Within HISS, C15 uranium dialuminide is found to have a net moment of 1.1 μB/atom. Within r2SCAN, Hf$_2$N$_2$Se [No. 194] ((0001)-plane biaxial strain: -0.8%) is found to have a strain normal to the (0001) plane of 0.558 %. CuIn2SbSe2 [I-4m2] (on the lattice of CuIn2AsSe2) was studied in PBEsol, where its elastic constant C44 equals 20.60 GPa, its Poisson's ratio (Hill average) equals 0.395, its longitudinal speed of sound in a polycrystal equals 3.986 km/s, its transverse speed of sound in a polycrystal equals 1.661 km/s and its elastic Debye temperature equals 190.2 K. Within HSE06, ilmenite-type zinc metatitanate (25% unlike-species pairs, R$\bar{3}$ ordering) is found to have a lattice constant a of 5.073 Å, a lattice constant c of 13.93 Å, a density of 5.173 g/cm³ and a mean distance to the nearest neighbour of 1.900 Å. Experiment gives ZnTiO3 (R-3) a density of 5.12 g/cm³ (298 K). Experiment gives ZnTiO3 (ecandrewsite (ilmenite type), R-3) a = 5.077, c = 13.92 Å (powder). Within r2SCAN, Ru$_4$Ni$_5$ [No. 87] (remark: doubtful) is found to have an energy of formation of 0.2 eV/atom. Sr$_2$MgAsPO$_8$ [No. 160] was studied in MACE-MPA-0 (machine-learned potential) (remark: without LO-TO splitting), where its top optical phonon equals 1050 cm-1. HfTaZr$_2$Ge$_2$ [No. 99] was studied in LAK, where its density of states within about 0.2 eV of the Fermi level equals 0.674 states/eV per atom. CS$_2$ (carbon disulphide) [No. 33] (pressurized to 1.5 GPa) was studied in r²SCAN+D3(BJ), where its volume equals 23 Å³/atom. Ba$_4$SbO$_6$ [No. 167] was studied in r2SCAN, where its volume equals 19 Å³/atom. Ta2CrS6 [P-31m] was studied in r²SCAN+D3(BJ), where its density of states within about 0.2 eV of the Fermi level equals 0.279 states/eV per atom, its spin polarisation near the Fermi level equals -79.07 % and its largest spin moment on one atom equals 2.695 μB. Sc$_2$FeAl$_4$Sn$_2$ [No. 139] was studied in PBEsol, where its density of states within about 0.2 eV of the Fermi level equals 0.336 states/eV per atom, its shear modulus (Hill average) equals 41.45 GPa, its Young's modulus (Hill average) equals 107.8 GPa, its elastic constant C11 equals 175.6 GPa, its elastic constant C12 equals 48.14 GPa and its elastic constant C13 equals 45.66 GPa. Within HSE06, Ba$_6$AlPbSb [No. 174] (remark: doubtful: it includes the strain energy of another functional's geometry) is found to have an energy of formation of -0.6 eV/atom. Within PBEsol, Cu$_3$MnSe$_2$S$_2$ [No. 35] is found to have a density of states within about 0.2 eV of the Fermi level of 0.354 states/eV per atom, a spin polarisation near the Fermi level of 99.26 % and a largest spin moment on one atom of 2.062 μB. TiMo [No. 12] was studied in optPBE-vdW, where its density of states within about 0.2 eV of the Fermi level equals 1.303 states/eV per atom. chalcopyrite silver aluminum diselenide was studied in PBEsol, where its elastic Debye temperature equals 221.1 K. V$_3$Cr$_3$Ge$_2$ [No. 25] was studied in PBEsol, where its density of states within about 0.2 eV of the Fermi level equals 0.477 states/eV per atom. Hf$_3$SiO$_8$ [No. 121] was studied in WC (remark: doubtful: it includes the strain energy of another functional's geometry), where its energy of formation equals -3.5 eV/atom. WNb$_2$S$_2$Te$_4$ [No. 156] was studied in HSE06+D3(BJ), where its computed band gap equals 0.0 eV. CrVAs₂ [Pmc2₁, no. 26] was studied in MACE-MPA-0 (machine-learned potential), where its energy of formation equals -0.3 eV/atom. Within PBEsol, AgAuAl2S4 [P2221] (on the lattice of AgAuGa2S4) is found to have a mean distance to the nearest neighbour of 2.322 Å and a mean distance from the Al site to its 4 nearest neighbours of 2.273 Å. Sr2CdGeN [P21/m] was studied in r2SCAN, where its density of states within about 0.2 eV of the Fermi level equals 0.451 states/eV per atom, its shear modulus (Hill average) equals 27.70 GPa, its Young's modulus (Hill average) equals 69.73 GPa, its Poisson's ratio (Hill average) equals 0.259, its longitudinal speed of sound in a polycrystal equals 4.136 km/s and its transverse speed of sound in a polycrystal equals 2.360 km/s. Ag$_2$Al [No. 139] was studied in SevenNet-l3i5 (machine-learned potential), where its elastic constant C11 equals 87.88 GPa, its elastic constant C12 equals 96.96 GPa, its elastic constant C13 equals 85.21 GPa, its elastic constant C33 equals 114.2 GPa and its elastic constant C44 equals 26.17 GPa. Within SCAN+rVV10, HfSn2PtSe8 [P2/m] (remark: doubtful: it includes the strain energy of another functional's geometry) is found to have an energy of formation of -0.6 eV/atom. Mg$_3$CoO$_4$ [No. 65] was studied in WC, where its computed band gap equals 0.0 eV.